{"formula": "MgO (magnesium oxide)", "sg": "Fm-3m", "case": "vanadium incorporated on the Mg sublattice", "xc": "DFT (r2SCAN)", "distance from the V atom to its nearest neighbour, O (charge +1) [Å]": 2.03, "displacement of the V atom from the lattice site (charge +1) [Å]": 0.00, "distance from the V atom to its nearest neighbour, O (charge 0) [Å]": 2.15, "displacement of the V atom from the lattice site (charge 0) [Å]": 0.00}
{"formula": "ZnInGaO4 (indium gallium zinc oxide)", "sg": "R3m", "case": "vanadium incorporated on the Ga sublattice", "xc": "hybrid DFT (HSE06)", "distance from the V atom to its nearest neighbour, O (charge +2) [Å]": 1.75, "displacement of the V atom from the lattice site (charge +2) [Å]": 0.03, "distance from the V atom to its nearest neighbour, O (charge +1) [Å]": 1.76, "displacement of the V atom from the lattice site (charge +1) [Å]": 0.06, "distance from the V atom to its nearest neighbour, O (charge 0) [Å]": 1.92, "displacement of the V atom from the lattice site (charge 0) [Å]": 0.05}
{"formula": "α-quartz SiO2", "sg": "P3221", "case": "vanadium (V, which isn't a vacancy) on Si's site", "xc": "DD-RSH-CAM", "distance from the V atom to its nearest neighbour, O (charge +1) [Å]": 1.66, "displacement of the V atom from the lattice site (charge +1) [Å]": 0.03, "distance from the V atom to its nearest neighbour, O (charge 0) [Å]": 1.74, "displacement of the V atom from the lattice site (charge 0) [Å]": 0.09, "distance from the V atom to its nearest neighbour, O (charge -1) [Å]": 1.84, "displacement of the V atom from the lattice site (charge -1) [Å]": 0.14}
{"formula": "wurtzite beryllium oxide", "sg": "P6_3mc", "case": "vanadium incorporated on the Be sublattice", "xc": "DFT (r2SCAN)", "distance from the V atom to its nearest neighbour, O (charge +3) [Å]": 1.72, "displacement of the V atom from the lattice site (charge +3) [Å]": 0.12, "distance from the V atom to its nearest neighbour, O (charge 0) [Å]": 1.93, "displacement of the V atom from the lattice site (charge 0) [Å]": 0.25, "distance from the V atom to its nearest neighbour, O (charge -1) [Å]": 1.99, "displacement of the V atom from the lattice site (charge -1) [Å]": 0.17}
{"formula": "B-tantalum pentoxide", "sg": "C2/c", "case": "vanadium incorporated on the Ta sublattice", "xc": "hybrid DFT (HSE06)", "distance from the V atom to its nearest neighbour, O (charge -2) [Å]": 1.88, "displacement of the V atom from the lattice site (charge -2) [Å]": 0.10, "distance from the V atom to its nearest neighbour, O (charge -3) [Å]": 1.99, "displacement of the V atom from the lattice site (charge -3) [Å]": 0.13}
{"formula": "zincite (zinc oxide)", "case": "vanadium incorporated on the Zn sublattice", "xc": "hybrid DFT (HSE06)", "distance from the V atom to its nearest neighbour, O (charge +3) [Å]": 1.71, "displacement of the V atom from the lattice site (charge +3) [Å]": 0.01, "distance from the V atom to its nearest neighbour, O (charge +2) [Å]": 1.80, "displacement of the V atom from the lattice site (charge +2) [Å]": 0.02, "distance from the V atom to its nearest neighbour, O (charge +1) [Å]": 1.89, "displacement of the V atom from the lattice site (charge +1) [Å]": 0.03}
{"formula": "HfO2", "sg": "Pca21", "case": "vanadium (V, which isn't a vacancy) on Hf's site", "xc": "hybrid DFT (HSE06)", "distance from the V atom to its nearest neighbour, O (charge -2) [Å]": 2.09, "displacement of the V atom from the lattice site (charge -2) [Å]": 0.25}